Calculated properties

rhombohedral ordered InP0.5As0.5 in R3m was studied in DFT-PBE, where its calculated density equals 4.974 g/cc, its nearest-neighbor distance averaged over all atoms equals 2.607 Å, its lattice parameter a equals 4.293 Å, its c-axis length equals 21.05 Å and its ⟨d⟩ from the In site to its 4 NNs equals 2.630 Å.
monoclinic ordered Mg0.5Zn0.5O in C2/c was studied in DFT-PBEsol, where its calculated density equals 5.300 g/cc, its nearest-neighbor distance averaged over all atoms equals 2.108 Å, its lattice parameter a equals 10.39 Å, its length of lattice vector b equals 5.989 Å, its c-axis length equals 5.198 Å and its lattice angle β of the conventional cell equals 109.5 degrees.